formula & system & functional & remark & (-/2-) charge transition level above the VBM [eV] & (-/2-) charge transition level below the CBM [eV] \\
\hline
m-HfO2 & defect pair of a Lu dopant on a Hf site and a Lu dopant on a Hf site, net spin 1 μB at charge -1 and 0 μB at charge -2, in a metastable form at charge -2 & HSE & one charge is never the lowest (negative U); the pair isn't bound at some charges & 0.93 & 4.79 \\